DFT results

## tetradymite-type Sb2Te2Se, N substitutional on Se, under the most favorable growth conditions for the defect
r²SCAN+rVV10 with HSE06 band edges results
formation energy with Fermi level in mid gap: 2.72 eV

## wurtzite InP, Zn substitutional on In, under the most favorable growth conditions for the defect
r²SCAN+rVV10 with HSE06 band edges results
formation energy with Fermi level in mid gap: 0.25 eV

## SrSi6N8 in Imm2, no. 44, vacant Si site, 4d (0, 0.37, 0.49), growth limit minimizing the defect's ΔHf
r²SCAN with HSE06 band edges results
formation energy with Fermi level in mid gap: 6.65 eV

## ordered W0.5Mo0.5S2 in P-6m2, no. 187, N substitutional on S, 2h site at (1/3, 2/3, 0.13), under growth conditions most favorable to the defect
r²SCAN+rVV10 with HSE06 band edges results
formation energy with Fermi level in mid gap: 1.10 eV

## Ag2BeGeS4 in I-4, Sb on Ge's site, in the growth that favours it most
r²SCAN with HSE06 band edges results
formation energy with Fermi level in mid gap: 1.16 eV

## TmAgSe2 in P212121, no. 19, vacant Ag site, under the most favorable growth conditions for the defect
r²SCAN with HSE06 band edges results
formation energy with Fermi level in mid gap: -0.38 eV

## BiSb3Se6 in P21/m, no. 11, Pb substitutional on Bi, under the most favorable growth conditions for the defect
r²SCAN+rVV10 with HSE06 band edges results
formation energy with Fermi level in mid gap: -0.25 eV

## ZnBe2Se3 in Cc, no. 9, vacant Se site, 4a (0.14, 0.1, 0.39), allowed μi giving the lowest defect ΔHf
r²SCAN with HSE06 band edges results
remark: further charges may be stable
formation energy with Fermi level in mid gap: 2.23 eV

## gamma-Si3N4 in Fd-3m, interstitial Si, in the growth that favours it most
r²SCAN with HSE06 band edges results
formation energy with Fermi level in mid gap: 7.88 eV

## CaGa2O4 in Pna21, no. 33, Ca-on-Ga antisite, 4a (0.15, 0.24, 0.35), allowed μi giving the lowest defect ΔHf
r²SCAN with HSE06 band edges results
formation energy with Fermi level in mid gap: 1.87 eV

## Ag2CdSiTeSe3 in Cm, no. 8, F substitutional on Se, 2a (0.85, 0, 0.7), allowed μi giving the lowest defect ΔHf
r²SCAN+rVV10 with HSE06 band edges results
formation energy with Fermi level in mid gap: 1.27 eV

## IrP3O9 in P-1, no. 2, N substitutional on O, Wyckoff position 2i (0.48, 0.17, 0.23), at the chemical potential limit that most favours the defect
r²SCAN with HSE06 band edges results
remark: further charges may be stable
formation energy with Fermi level in mid gap: 1.66 eV